Simulation summary

## LiTaSi₂N₄ [P6₃/mmc]
DFT (r2SCAN) results
bulk modulus B0: 177 GPa

## MgMo₂Se₇ [P2₁]
r2SCAN+rVV10 results
density: 5.67 g/cm³
E_hull (compound itself excluded from the hull): 48 meV/atom
cohesion energy: 3.98 eV per atom

## InNbWN₄ [P1̄]
DFT (r2SCAN) results
density: 7.97 g/cm³
E_hull (compound itself excluded from the hull): 100 meV/atom
cohesion energy: 5.67 eV per atom
density of states at the Fermi level: 0.05 per eV per atom

## NbTeF₂ [P4/mmm]
r2SCAN+rVV10 results
density: 6.02 g/cm³
E_hull (compound itself excluded from the hull): 162 meV/atom
cohesion energy: 4.85 eV per atom
density of states at the Fermi level: 0.32 per eV per atom

## Ti₂RuO₆ [P4̄2₁m]
DFT (r2SCAN) results
atomic volume: 10.4 Å^3/atom

## MnVSe₃F [P3m1]
r2SCAN+rVV10 results
maximum on-site magnetic moment: 3.67 μ_B
magnetization: 0.51 T
absolute DOS spin polarization at EF: 99 %
energy of the lowest non-ferromagnetic order relative to the ferromagnetic state: 6 meV per magnetic atom

## Ti3BO [Pnma], (201) surface
DFT (r2SCAN) results
specific surface energy: 2.37 J m-2

## AgInZrTe₄ [Pm], spin-unpolarized
r2SCAN+rVV10 results
density: 6.04 g/cm³
cohesion energy: 3.71 eV per atom
density of states at the Fermi level: 0.075 per eV per atom

## CaPb3OSe3 [P4/mmm]
r2SCAN+rVV10 results
formation enthalpy: -0.97 eV per atom

## Th₅CdAlAs₃ [Amm2]
DFT (r2SCAN) results
atomic volume: 27.9 Å^3/atom

## Tl₃GaSb₄ [P4̄3m]
r2SCAN+rVV10 results
bulk modulus B0: 41 GPa

## MnAl(AsO4)2 [C2]
hybrid DFT (HSE06) results
net magnetization: 0.33 μB/atom

## BaCuFeF6 [Pnma]
r2SCAN+U results
formation enthalpy: -2.85 eV per atom

## Sn₂SiO₆ [Pnnm]
r2SCAN+rVV10 results
atomic volume: 10.5 Å^3/atom

## SrMg4O5 [Cmc21]
DFT (r2SCAN) results
atomic volume: 11.5 Å^3/atom

## SrCaAgF₅ [P4/nmm]
DFT (r2SCAN) results
formation enthalpy: -3.44 eV per atom

## MgAl₂Se₄ [R3̄m]
r2SCAN+rVV10 results
net magnetization: 0.00 μB/atom

## AcPtPb [P6₃/mmc]
DFT (r2SCAN) results
atomic volume: 28.5 Å^3/atom

## BaCa₂MnPHF₄ [P4/nmm], (103) facet
DFT (r2SCAN) results
specific surface energy: 0.59 J m-2

## NdFe₁₀Si₂ [Immm]
DFT (r2SCAN) results
remark: 4f moments left out
maximum on-site magnetic moment: 2.87 μ_B
magnetization: 1.66 T
absolute DOS spin polarization at EF: 37 %
energy of the lowest non-ferromagnetic order relative to the ferromagnetic state: 180 meV per magnetic atom
measured: NdFe10Si2 (ThMn12 type, I4/mmm): saturation moment per atom 1.27 μB (293 K)

## Au2SbI [Pmmn]
r2SCAN+rVV10 results
net magnetization: 0.00 μB/atom

## MoPdAg2 [P21/m]
DFT (r2SCAN) results
atomic volume: 16.3 Å^3/atom

## BeB₉O₁₃(OH)₃ [P1]
DFT (r2SCAN) results
bulk modulus B0: 145 GPa

## La₂YFe₄Rh₂Si₆ [I4/mmm]
DFT (r2SCAN) results
formation enthalpy: -0.72 eV per atom

## ytterbium ferrite [R3c]
hybrid DFT (HSE06) results
computed smallest valence-to-conduction band separation at the same k-point: 3.94 eV
measured: YbFeO3 (orthorhombic, Pnma): optical gap 2.1 eV

## Ti2SnO5 [P21/c]
r2SCAN+rVV10 results
net magnetization: 0.00 μB/atom

## YCo₃Ag₃ [P4/nmm]
DFT (r2SCAN) results
formation enthalpy: -0.08 eV per atom

## CdFe₂Te₄ [I4̄]
DFT (r2SCAN) results
formation enthalpy: -0.15 eV per atom

## Sr₃CoNbN₄ [P2₁/c], compare: mixture
BEEF-vdW against the same mixture relaxed again results
E(compound) − E(competing-phase mixture) in BEEF-vdW: 45 meV/atom

## Ca₂MoSe₃ [P1̄]
r2SCAN+rVV10 results
density: 4.68 g/cm³
cohesion energy: 4.71 eV per atom

## TlCuFe₂Se₂S₂ [C2/m]
DFT (r2SCAN) results
formation enthalpy: -0.44 eV per atom

## Fr₃OI [Pm3̄m]
DFT (r2SCAN) results
atomic volume: 43.5 Å^3/atom